Q: What does RPBE on r²SCAN geometries give for Li at an Ta site in a-Ru37Ta37N26 (averaged over sites) (remark: not checked against measurements; a learned potential made the glass; other atoms move most in some hops; some hops end in hardly any well; only 2 sites gave a value; sites were chosen for an easy hop of the host's atom)?
A: The barrier to hop into a neighbouring Ta vacancy is 0.21 eV and the activation energy of the vacancy hop relative to Ta's own (barrier difference less binding) is -1.11 eV.

Task: estimate the LAK on r²SCAN geometries result for an O atom (bonded to 2 In and 1 Ga; to 3 In and 1 Ga without the defect; 3.95 Å from the defect) at an O vacancy with one H 2.6 Å away (charge -1; as H on metal; the missing O was bonded to 2 In and 1 Ga; the metals nearest to the vacant site are In at 1.4 Å, In at 1.9 Å, Ga at 2.2 Å, In at 3.4 Å and In at 3.4 Å) in a-InGaO (In:Ga = 2:1) (remark: such values missed their lab check; a learned potential made the glass; metals trap two of the electrons, and in HSE06 such forms are almost never as stable as charge +1; the sign means little, as η is near 1).
Answer: quadrupole coupling C_Q of ¹⁷O -2.37 MHz

Q: What does r²SCAN+rVV10 give for the reaction Be (adatom) + Ga (top layer) → Be (top layer) + Ga (adatom) (incorporation of an adatom) on bare GaAs(110) (1.35 nm² supercell)?
A: The mean length of the Be atom's bonds to the host (as an adatom) is 2.24 Å and the mean length of the Be atom's bonds to the host (in the top layer) is 2.19 Å.

Task: estimate the HSE06-D3(BJ)//r²SCAN+rVV10 result for the reaction Mg-O-H* + SiH3(NiPr2) → Mg-O-SiH3* + HNiPr2 (next cycle's ligand exchange; following O-H* + MgCp2 → O-Mg(C5H5)* + CpH and then O-Mg(C5H5)* + H2O → O-Mg(OH)* + CpH; the grafted Mg is bonded to two O and one OH of the surface) on hydroxylated α-cristobalite SiO2(101) (single silanols, 4.9 OH/nm²) (cell area 1.63 nm²) (remark: not checked against measurements; the by-product is still bonded; the reference surface relaxed to a lower form; the starting fragment isn't quite the equation's; the surface rearranged as it relaxed).
Answer: reaction energy (from the separated reactants to the adsorbed products, before desorption) -0.73 eV and desorption energy of the gaseous product 0.12 eV

Q: What does DD-PBE0 on HSE06 geometries give for the (B_C–S_C) defect complex in carbon (C) [Fd-3m, No. 227] (charge 0, spin 1/2, about Cs symmetry, nucleus: S with 3 C at 1.70 to 1.76 Å and 1 B at 1.72 Å, part of the defect and with the most spin)?
A: The net spin on the atom (in its Voronoi cell) is 0.337 electrons.

Task: estimate the PBEsol on r²SCAN geometries result for Ir migration by the vacancy mechanism in Ti2AlN [P63/mmc] (on Al's site, paired with a vacancy of Al) (remark: not checked against measurements; activation energies built on it missed their lab check).
Answer: migration barrier (within the (001) plane) 0.91 eV and top of the highest hop in which the guest moves (above the lowest guest-vacancy pair) 0.91 eV

Q: What does GGA-PBEsol give for diffusive transport of copper along the Σ3[1-10](112) symmetric tilt GB in iridium (fcc) (remark: the same calculation in r2SCAN missed its lab check)?
A: The segregation energy from its most stable site in bulk Ir (negative if bound) is -0.20 eV.

Q: What does PBEsol on HSE06 geometries give for the (Sc_Hf–Ta_Hf) defect complex in monoclinic hafnium dioxide [P21/c, No. 14] (q = +1, S = 1/2, approximately C1 symmetry)?
A: The net spin on all the Hf atoms is -0.04 electrons, the net spin on all the O atoms is 1.05 electrons, the net spin on all the Sc atoms is -0.01 electrons and the net spin on all the Ta atoms is 0.00 electrons.

Task: estimate the r²SCAN with half a core hole result for an O atom (neighbours Zn at 1.96 Å (which has 4 O), In at 2.09 Å (5 O), In at 2.13 Å (6 O), In at 2.40 Å (6 O)) in amorphous In-Ga-Zn oxide (In:Ga:Zn = 2:1:3) (defect-free, quenched sample 6, 1 eV broadening, energy scale calibrated to ZnO's measured peak) (remark: not checked against measurements; a learned potential made the glass).
Answer: peak cross-section of the O K-edge absorption (1st of 3 peaks) 0.70 Mb, peak cross-section of the O K-edge absorption (2nd of 3 peaks) 1.13 Mb and peak cross-section of the O K-edge absorption (3rd of 3 peaks) 0.45 Mb

Task: estimate the ωB97M-V//ωB97X-D3(BJ) result for the bimolecular gas-phase abstraction step CH3 + Nb(CH3)3Cl2 → CH4 + Nb(CH2)(CH3)2Cl2 (remark: this method missed its lab check on activation energies).
Answer: activation enthalpy at 298 K (from separated reactants, doublet path) 35.2 kJ/mol

Q: What does PBE0-D3(BJ)/SMD//B3LYP-D4 give for the aqueous oxidation of the Si-H bond of Si-H at a corner of a ten-atom cage cut from silicon and capped with H, as on a (111) face (a cluster model of silicon) by H2O2 with HCl (3 further explicit waters, etchant at 1 mol/L, its parts already together, one-step oxidation) (remark: this method missed its lab check; B3LYP-D4 and ωB97M-V disagree, so the saddle may be misplaced)?
A: The Gibbs energy barrier at 25 °C (largest rise from the reactants or any minimum reached first) is 114.4 kJ/mol and the log10 of the Eyring rate per bond in s⁻¹ (25 °C, 1 mol/L of preassociated etchant) is -7.2.

Q: What does RPBE//r²SCAN+rVV10 give for the reaction Pd* + Cl* + HNMe2(g) → Pd(NMe2)* + HCl(g) at a top Pd atom (originally bonded to 4 Cl) on α-PdCl2(110) (1.55 nm² cell) (remark: not checked against measurements)?
A: The reaction energy of the ligand's uptake is 0.03 eV.